The (010) surface plane of Ba6IrO2 (C2/m) (6.5 Å slab) was studied in PBEsol, where its density of electronic states g(E) within roughly 0.2 eV on either side of the Fermi level equals 0.702 states/eV per atom. Within r²SCAN+rVV10, the (001) surface plane of Ti4In2C (I41/amd) (19.1 Å slab) is found to have a density of electronic states g(E) within roughly 0.2 eV on either side of the Fermi level of 0.918 states/eV per atom. The (010) surface plane of AgCuAl (P21/m) (11.0 Å slab) was studied in PBEsol (remark: doubtful), where its density of electronic states g(E) within roughly 0.2 eV on either side of the Fermi level equals 0.258 states/eV per atom. Within r2SCAN, the (010) surface plane of Ti2GaSi3 (Amm2) (3.6 Å slab) is found to have a density of electronic states g(E) within roughly 0.2 eV on either side of the Fermi level of 0.789 states/eV per atom. Within HSE12s, the (101) surface plane of TiW2 (I4/mmm) (11.9 Å slab) is found to have a density of electronic states g(E) within roughly 0.2 eV on either side of the Fermi level of 0.634 states/eV per atom. A (110) thin film of CaYPt2 (slab thickness of about 10 Å, surface indexed in the ordered cell) was studied in PBEsol, where its density of electronic states g(E) within roughly 0.2 eV on either side of the Fermi level equals 0.478 states/eV per atom. The (110) surface of TaPd2Zn (P4/mmm) (4.0 Å film) was studied in r2SCAN, where its density of electronic states g(E) within roughly 0.2 eV on either side of the Fermi level equals 0.750 states/eV per atom. Nb4Rh (R-3m) was studied in rev-vdW-DF2, where its density of electronic states g(E) within roughly 0.2 eV on either side of the Fermi level equals 0.865 states/eV per atom. An ultrathin sheet of Ta2NiS4 (P-3m1) (2-layer) was studied in rVV10, where its density of electronic states g(E) within roughly 0.2 eV on either side of the Fermi level equals 0.535 states/eV per atom, its spin polarization around the Fermi energy equals 27.55 %, its max. atomic spin moment ms equals 0.426 μB, its magnetocrystalline anisotropy energy (positive for an easy axis) equals -0.031 meV/atom and its orbital part of the moment on the most strongly magnetic element equals 0.042 μB. Within PBEsol, a (110) thin film of ZrAg4 (thickness ≈ 14 Å, indexed as {210} in the underlying cubic cell, Cu substituted for the outermost Ag) is found to have a density of electronic states g(E) within roughly 0.2 eV on either side of the Fermi level of 0.476 states/eV per atom. NbNiSn (F-43m) was studied in r²SCAN-L, where its density of electronic states g(E) within roughly 0.2 eV on either side of the Fermi level equals 1.271 states/eV per atom and its mean Fermi speed equals 2.193 10⁵ m/s. Within r²SCAN+D4, the (11-20) surface plane of Ag3Cu (P-6m2) (7.0 Å slab) (remark: doubtful: the cells may differ in a second way, such as a distortion that only some of them made, so their differences needn't come from the stated change) is found to have a density of electronic states g(E) within roughly 0.2 eV on either side of the Fermi level of 0.295 states/eV per atom.